Computed values

| Formula | Symmetry | Case | Theory | Distance from the C atom to its nearest neighbour, As (charge +1) [Å] | Displacement of the C atom from the lattice site (charge +1) [Å] | Distance from the C atom to its nearest neighbour, As (charge 0) [Å] | Displacement of the C atom from the lattice site (charge 0) [Å] | Distance from the C atom to its nearest neighbour, As (charge -1) [Å] | Displacement of the C atom from the lattice site (charge -1) [Å] |
|---|---|---|---|---|---|---|---|---|---|
| CuAu-ordered GaAlAs2 | P-4m2 | C on Al's site, an ordered alloy | DD-RSH-CAM | 2.09 | 0.00 | 2.14 | 0.01 | 1.99 | 1.16 |